Calculated properties

Compound & System & Method & Remark & Result \\
\hline
hafnon (HfSiO$_{4}$) & B$_{\mathrm{Si}}$–Si$_{\mathrm{Hf}}$, charge 0, spin 1/2, about C1 symmetry, nucleus: Si with 4 O at 1.57 to 1.67 Å, 3.25 Å from the atom with the most spin & DD-PBE0 on HSE06 geometries & a lower, rearranged state exists & net spin on the atom (in its Voronoi cell) 0.000 electrons \\
amorphous In$_{3}$GaZn$_{2}$O$_{8}$ capped with amorphous Al$_{2}$O$_{3}$ & In atom (bonded to 6 O at 1.99 to 2.46 Å; 3.6 Å from the defect's centre; 6.6 Å into the amorphous In3GaZn2O8 from the other interface) at an O vacancy (charge +2; 6.8 Å into the amorphous In3GaZn2O8 from the interface) in a stack & DFT-HSE06 & one small model of the interface; includes a wider rearrangement of the stack; an unsure alignment & intrinsic-atomic-orbital (IAO) charge of In (ground state) 1.19 e \\
rutile TiO$_{2}$ & Co$_{\mathrm{Ti}}$, charge +1, spin 1, about C1 symmetry, nucleus: O with 3 Ti at 1.90 to 2.02 Å, 2.83 Å from the atom with the most spin & DFT-HSE06 & this charge is never the stable one; the sign means little, as η is near 1 & quadrupole coupling eQVzz/h of ¹⁷O 1.73 MHz; field-gradient asymmetry η 0.95 \\
amorphous-phase InGaZnO$_{4}$ & Ga atom (bonded to 5 O; 3.64 Å from the defect) at an O vacancy holding one H (charge -1; as H on metal; the missing O was bonded to 1 In, 2 Ga and 1 Zn; nearest metals Zn at 1.9 Å, Ga at 1.9 Å, In at 2.5 Å, Ga at 2.9 Å and Ga at 3.1 Å) & HSE06 on r²SCAN geometries & such values missed their lab check; a learned potential made the glass; it may ionize in a larger cell; metals trap two of the electrons, and in HSE06 such forms are almost never as stable as charge +1; includes a lasting rearrangement of the glass & quadrupole coupling C_Q of ⁷¹Ga -6.2 MHz \\
initially bare rutile GeO2(110), after replacing 3.7 O per nm² by 2 Br each & reaction O(surface) + 2 HBr(g) → 2 Br(surface) + H2O(g), 1.07 nm² cell & r²SCAN+rVV10 & not checked against measurements; a rebuilt layer, which a real surface needn't reach; sensitive to the slab's thickness; this coverage is unstable against its neighbours, or a lower structure was missed & mean reaction energy (from zero up to this coverage) -0.66 eV; mean reaction energy (from 2.8 per nm² up to this coverage) 0.66 eV \\
AlN & C$_{\mathrm{N}}$–C$_{\mathrm{N}}$, charge +3, spin 1/2, about Cs symmetry, nucleus: Al with 3 N at 1.85 Å and 1 C at 2.24 Å, 3.15 Å from the atom with the most spin, mean of 2 alike & DD-PBE0 on HSE06 geometries & the isotropic part lacks core polarization & isotropic ²⁷Al hyperfine coupling a 7.02 MHz; axial ²⁷Al hyperfine coupling b (A∥ = a + 2b) 2.78 MHz \\
SiH$_{2}$Cl adsorbed on the Cl-precovered (8.1 nm⁻²), Si-terminated (112) surface of tetragonal MoSi$_{2}$ & lateral cell area: 1.24 nm² & rev-vdW-DF2 & the surface itself rearranges; the layer rearranges into a higher form than its reference, and a lower one may exist; the layer has a lower arrangement that the search missed; may include a further rebuilding of the surface & net Bader charge on the adsorbate 0.08 e; work function change on adsorption -0.14 eV; highest harmonic wavenumber of the adsorbate 2186 cm-1 \\
adsorbed SiH$_{2}$Cl$_{2}$ → adsorbed SiH$_{2}$Cl + adsorbed Cl on Co/Si-terminated CoSi(100) bearing 2.6 acac ligands per nm² & 1.56 nm² cell, acac: acetylacetonate & harmonic transition-state theory on r²SCAN+rVV10//rev-vdW-DF2 & the same calculation in rev-vdW-DF2 missed its lab check on clean surfaces' barriers; the barrier may be too low, as DFT didn't follow the whole path; the slab's lower magnetic state isn't used & log10 of the backward rate constant in s⁻¹ (300 °C, per site at unit coverages) 0.6; log10 of the reaction probability per collision from the gas (300 °C, if the layer doesn't block it) -6.9 \\
Y-doped wurtzite Al$_{0.67}$Sc$_{0.33}$N with Y on 16.7% of cation sites & (0001) film, 0% biaxial strain, one Al$_{24}$Sc$_{16}$Y$_{8}$N$_{48}$ SQS, lowest-barrier unconstrained switching path found, 48 f.u. & HSE06 on r²SCAN+rVV10 geometries & not checked against measurements & switching barrier 43.1 meV per formula unit \\
(0001) face of bare cobalt & ordered monolayer of the thiol C11H22S (R-SH → RS* + ½ H2, R = undec-10-enyl), 5.44 × 10¹⁴ molecules/cm², 2 per cell & BEEF-vdW on rev-vdW-DF2 geometries & this kind of calculation missed its lab check; such changes were mostly too negative & change in work function on coating -1.17 eV \\
antipolar orthorhombic (Pbca) Hf0.5Zr0.5O2 with Y on 12.5% of the cation sites and compensating vacancies on 3.12% of the O sites & clamped to the polar phase's (111) plane at -2% biaxial strain, in its own lowest orientation, one quasi-random Hf14Zr14Y4O62 cell & DFT (LDA) & not checked against measurements & computed band gap (counting any defect levels) 3.87 eV \\
amorphous indium-zinc oxide (1:2 In:Zn) & 15 O atoms (those within 4 Å of the defect) at an O vacancy holding one H (charge -1; as H on metal; the missing O was bonded to 2 In and 2 Zn; nearest metals In at 1.9 Å, Zn at 2.1 Å, Zn at 2.1 Å, In at 2.2 Å and Zn at 3.5 Å) & DFT-r2SCAN & not checked against measurements; a learned potential made the glass; it may ionize in a larger cell; metals trap two of the electrons, and in HSE06 such forms are almost never as stable as charge +1; without the cell's charged background, about 0.2 eV higher per unit of positive charge & mean initial-state O 1s binding-energy shift (relative to the same atoms without the defect) -0.01 eV \\